First-principles data

| Crystal | Symmetry | System | Method | Remark | Result |
|---|---|---|---|---|---|
| Rb2AgCoCl6 | Fm-3m | Co-site Au (Au_Co), sublattice concentration 1/4 | BEEF-vdW | doubtful: the moment doesn't fit the electron count, so bands are partly filled on this k-mesh | calculated electronic gap between occupied and empty levels 0.000 eV |
| perovskite CaSnO3 | - | Sn-site Fe (Fe_Sn), sublattice concentration 1/8 | CAM-B3LYP | - | calculated electronic gap between occupied and empty levels 4.375 eV; net spin magnetisation per cell 4 μ_B; largest local magnetic moment (spin contribution) 3.477 μ_B |
| Rb4IrO4 | C2/m | neutral O vacancy defect (Vac_O), 36 atoms/cell | r2SCANh | - | calculated electronic gap between occupied and empty levels 0.569 eV; net spin magnetisation per cell 8 μ_B; largest local magnetic moment (spin contribution) 1.402 μ_B |
| In2GaPAs2 | P3m1 | Al substituting for In (site 3 of 4), 1 in 12 | rMS-RPBEl | - | calculated electronic gap between occupied and empty levels 0.030 eV |
| LiBaSb | P63/mmc | neutral Ba vacancy defect (Vac_Ba), 24 atoms/cell | HISS | - | calculated electronic gap between occupied and empty levels 0.000 eV |
| ordered Si0.5Ge0.25Sn0.25 | P-3m1 | Ge-site As (As_Ge), sublattice concentration 1/8 | BLYP | - | calculated electronic gap between occupied and empty levels 0.000 eV |
| pyrite-type PdN2 | - | Pd-site Cr (Cr_Pd), sublattice concentration 1/16 | DFT-HSE06 | doubtful: the moment doesn't fit the electron count, so bands are partly filled on this k-mesh | calculated electronic gap between occupied and empty levels 0.000 eV; net spin magnetisation per cell 3 μ_B; largest local magnetic moment (spin contribution) 3.176 μ_B |
| In3GaAl3P7 | Cm | neutral P vacancy (site 7 of 7), 42-atom cell | r2SCAN+rVV10 | doubtful: the moment doesn't fit the electron count, so bands are partly filled on this k-mesh | calculated electronic gap between occupied and empty levels 0.000 eV |
| BaLa2RuO6 | R-3 | - | HISS | - | calculated electronic gap between occupied and empty levels 3.235 eV; largest local magnetic moment (spin contribution) 1.477 μ_B |
| RhGaSe3 | - | Ga-site Sn (Sn_Ga) in a sheet, sublattice concentration 1/4 | DFT-HSE06 | - | calculated electronic gap between occupied and empty levels 0.000 eV |
| Mn3ZnF8 | C222 | neutral F vacancy (site 1 of 3), 36-atom cell | r2SCAN+rVV10 | not the ground state | calculated electronic gap between occupied and empty levels 1.140 eV |
| ordered CdSe0.6Te0.4 | Cm | Te-site P (P_Te) (site 1 of 2), sublattice concentration 1/6 | r2SCAN+D4 | - | calculated electronic gap between occupied and empty levels 0.000 eV |
| H4CdCN2OCl2 | P-1 | Te substituting for Cl (2-fold site), 1 in 8 | DD-RSH-CAM | - | calculated electronic gap between occupied and empty levels 3.049 eV; net spin magnetisation per cell 1 μ_B; largest local magnetic moment (spin contribution) 0.424 μ_B |
| BaMgF4 | Cmcm | Mg-site Au (Au_Mg), sublattice concentration 1/4 | DFT-PBEsol | - | calculated electronic gap between occupied and empty levels 0.796 eV |
| zinc blende HgSe | F-43m | Hg-site Ni (Ni_Hg), sublattice concentration 1/16 | r2SCAN+rVV10 | - | calculated electronic gap between occupied and empty levels 0.000 eV |
| ordered PtS0.75SeTe0.25 | Cm | neutral antisite Pt on the S sublattice (Pt_S) (site 3 of 3), 24 atoms/cell | optB88-vdW | - | calculated electronic gap between occupied and empty levels 0.139 eV |